Within r2SCAN+rVV10, the etch step (*Si)(*SiH)2Si(OH) + H2O2(g) → (*Si)(*SiH)Si(OH)2 + *SiH(OH) (H2O2 breaking the Si-Si chain bond) on Si(110), with one H on each top Si atom (1.25 nm² cell) is found to have a Δμ⊥ per cell (outward positive, post-step minus pre-step surface, any gas product gone) of 0.15 e Å.

Within r2SCAN+rVV10, the etch step (*Ge)2GeBr2 + Br2(g) → (*Ge)GeBr3 + *GeBr (Br2 breaking the Ge-Ge back bond; once the site has reacted with 1 HBr) on Ge(100)-(2×1):H with one H per dimer atom (supercell cross-section 1.28 nm²) is found to have a Δμ⊥ per cell (outward positive, post-step minus pre-step surface, any gas product gone) of -0.34 e Å.

The etch step *AlCl + Cl2(g) → *AlCl-Cl + Cl (on 1 Al), where Cl is shared with Al (Cl2 splitting its Cl-Cl bond; once the site has reacted with 1 Cl2) on bare AlN(10-10) (0.93 nm² cell) was studied in r2SCAN+rVV10 (remark: the product is barely a minimum), where its change in outward dipole moment per cell from the initial surface to the adsorbed products equals -0.24 e Å.